MACE-MPA-0 (machine-learned potential) run on CuZnHgBSe4 [I-4] finished: elastic stiffness coefficient c44 = 32.80 GPa, Poisson's ratio νH in the Hill approximation = 0.334, polycrystalline longitudinal elastic wave velocity vl = 3.906 km/s, polycrystalline transverse sound velocity = 1.948 km/s, Debye characteristic temperature from elastic data = 232.7 K
PET-OMAD-S (machine-learned potential) run on CdHg5Se3Te3 [P3m1] finished: elastic stiffness coefficient c44 = 10.63 GPa, Poisson's ratio νH in the Hill approximation = 0.371, polycrystalline longitudinal elastic wave velocity vl = 2.838 km/s, polycrystalline transverse sound velocity = 1.287 km/s, Debye characteristic temperature from elastic data = 136.6 K
PET-OMat-S+D3(BJ) (machine-learned potential) run on CaSiN2 (calcium silicon nitride) [I-42d] finished: elastic stiffness coefficient c44 = 109.4 GPa, Poisson's ratio νH in the Hill approximation = 0.278, polycrystalline longitudinal elastic wave velocity vl = 8.340 km/s, polycrystalline transverse sound velocity = 4.626 km/s, Debye characteristic temperature from elastic data = 671.6 K
PET-MAD-S 1.6 (machine-learned potential) run on Hf5Pt3 [P-4m2] finished: elastic stiffness coefficient c44 = 20.60 GPa, Poisson's ratio νH in the Hill approximation = 0.374, polycrystalline longitudinal elastic wave velocity vl = 3.550 km/s, polycrystalline transverse sound velocity = 1.593 km/s, Debye characteristic temperature from elastic data = 202.3 K
PET-MAD-S 1.6 (machine-learned potential) run on Al2B4As3Sb3 [P3m1] finished: elastic stiffness coefficient c44 = 53.50 GPa, Poisson's ratio νH in the Hill approximation = 0.214, Vickers hardness predicted by an empirical model = 9.562 GPa, polycrystalline longitudinal elastic wave velocity vl = 5.887 km/s, polycrystalline transverse sound velocity = 3.550 km/s, Debye characteristic temperature from elastic data = 438.5 K
PET-MAD-S 1.6 (machine-learned potential) run on Sr4AsBiO [I4mm] finished: elastic stiffness coefficient c44 = 26.59 GPa, Poisson's ratio νH in the Hill approximation = 0.203, polycrystalline longitudinal elastic wave velocity vl = 3.889 km/s, polycrystalline transverse sound velocity = 2.375 km/s, Debye characteristic temperature from elastic data = 251.6 K
hybrid DFT (HSE06) run on AgIr2Cu [P4/mmm] finished: elastic stiffness coefficient c44 = 64.98 GPa
MACE-MPA-0 (machine-learned potential) run on Au2Cu2SnIn [I4mm] finished: elastic stiffness coefficient c44 = 21.09 GPa, Poisson's ratio νH in the Hill approximation = 0.383, polycrystalline longitudinal elastic wave velocity vl = 3.103 km/s, polycrystalline transverse sound velocity = 1.354 km/s, Debye characteristic temperature from elastic data = 171.6 K
PET-OMAD-S (machine-learned potential) run on WPtCu [P-6m2] finished: elastic stiffness coefficient c44 = 59.69 GPa, Poisson's ratio νH in the Hill approximation = 0.333, polycrystalline longitudinal elastic wave velocity vl = 4.721 km/s, polycrystalline transverse sound velocity = 2.363 km/s, Debye characteristic temperature from elastic data = 327.9 K
PET-OMAD-S (machine-learned potential) run on HgP2 [I4122] finished: elastic stiffness coefficient c44 = 30.51 GPa, Poisson's ratio νH in the Hill approximation = 0.288
DFT-PBEsol run on Cd2Zn2S3Te [R3m] finished: elastic stiffness coefficient c44 = 12.92 GPa, Poisson's ratio νH in the Hill approximation = 0.359, polycrystalline longitudinal elastic wave velocity vl = 4.058 km/s, polycrystalline transverse sound velocity = 1.903 km/s, Debye characteristic temperature from elastic data = 221.5 K
DFT-PBEsol run on TaRh2Al3 [P4mm] finished: elastic stiffness coefficient c44 = 127.5 GPa, polarization-averaged intraband plasma energy = 2.797 eV, Drude ħω_p (ab-plane component) = 2.719 eV, ħω_p,c = 2.949 eV, ρ0λ averaged over transport directions = 21.89 10⁻¹⁶ Ω m², in-plane ρλ product = 23.66 10⁻¹⁶ Ω m²
SevenNet-0 (machine-learned potential) run on Sc2O2Te [P-3m1] finished: elastic stiffness coefficient c44 = 42.40 GPa, Poisson's ratio νH in the Hill approximation = 0.313, polycrystalline longitudinal elastic wave velocity vl = 5.053 km/s, polycrystalline transverse sound velocity = 2.636 km/s, Debye characteristic temperature from elastic data = 345.6 K
DFT-PBEsol run on Mg2CuAu4 [I4/mmm] finished: elastic stiffness coefficient c44 = 44.48 GPa, Poisson's ratio νH in the Hill approximation = 0.357, polycrystalline longitudinal elastic wave velocity vl = 3.607 km/s, polycrystalline transverse sound velocity = 1.701 km/s, Debye characteristic temperature from elastic data = 220.0 K
PET-OMAD-S (machine-learned potential) run on Ca2ZnGa3Al4 [P-4m2] finished: elastic stiffness coefficient c44 = 17.01 GPa, Poisson's ratio νH in the Hill approximation = 0.336, polycrystalline longitudinal elastic wave velocity vl = 4.695 km/s, polycrystalline transverse sound velocity = 2.335 km/s, Debye characteristic temperature from elastic data = 290.1 K
SevenNet-0 (machine-learned potential) run on Sr2BiF2 [I4/mmm] finished: elastic stiffness coefficient c44 = 19.50 GPa, Poisson's ratio νH in the Hill approximation = 0.317, polycrystalline longitudinal elastic wave velocity vl = 3.313 km/s, polycrystalline transverse sound velocity = 1.716 km/s, Debye characteristic temperature from elastic data = 197.2 K